Computed values

r2SCAN predicts that the La-Th-Ru compound LaThRu2 [I-4m2, No. 119] has a density of 10.49 g/cm³, a cohesive energy of 5.93 eV/atom and a states at Fermi level of 0.772 per eV per atom.

r2SCAN+rVV10 gives Na2LiSn3N3 [P31m] a density of 4.96 g/cm³ and a cohesive energy of 3.43 eV/atom.

r2SCAN+U gives MnTiO4 (manganese titanium oxide) [P2_1/c, No. 14] a density of 4.68 g/cm³ and an energy above competing phases of 18 meV/atom.

r2SCAN+rVV10 predicts that Bi23MoAs8Te24 [Cm, No. 8] has a density of 7.63 g/cm³, an energy above competing phases of 101 meV/atom, a cohesive energy of 2.78 eV/atom and a states at Fermi level of 0.00 per eV per atom.